First-principles data

| Compound | Space group | System | Method | Remark | Result |
|---|---|---|---|---|---|
| WO$_2$ | I4$_1$/amd | - | PBEsol | - | DOS within ~0.2 eV of E$_F$ 0.278 states/eV per atom; ΔE relative to the rutile structure 109.5 meV atom⁻¹ |
| GaAu$_4$Ca$_5$ | P4/mmm | - | PBEsol | doubtful | DOS within ~0.2 eV of E$_F$ 0.663 states/eV per atom |
| TaWN2 | P-6m2 | -2.4% biaxial strain in the (0001) plane | r2SCAN | - | DOS within ~0.2 eV of E$_F$ 0.372 states/eV per atom; mean carrier speed at the Fermi energy 6.014 10⁵ m/s; energy relative to the unstrained structure 30.00 meV atom⁻¹; avg. in-plane stress (+ = tension) -20.06 GPa |
| LaTi2B2 | I4/mmm | - | PBEsol | - | DOS within ~0.2 eV of E$_F$ 0.801 states/eV per atom |
| Ni$_2$ZrSi$_2$ | I4/mmm | [100]–[001] shear strain: +2.25% | mBEEF | - | DOS within ~0.2 eV of E$_F$ 0.533 states/eV per atom |
| TaRuCo2 | P4/mmm | +2.4% uniaxial strain along [100], other dimensions held | BEEF-vdW | - | DOS within ~0.2 eV of E$_F$ 1.117 states/eV per atom; mean carrier speed at the Fermi energy 2.983 10⁵ m/s; energy relative to the unstrained structure 7.759 meV atom⁻¹; uniaxial tensile stress (negative in compression) 7.955 GPa |
| ZnN | F-43m | on the lattice of CoN | rMS-RPBEl | - | DOS within ~0.2 eV of E$_F$ 0.598 states/eV per atom; mean carrier speed at the Fermi energy 5.557 10⁵ m/s |
| SnPt$_2$U | P6$_3$/mmc | (0001) biaxial strain, ε = +2.4% | WC | - | DOS within ~0.2 eV of E$_F$ 1.588 states/eV per atom; degree of spin polarisation around E$_F$ 41.93 %; maximum site-projected spin moment 1.220 μB |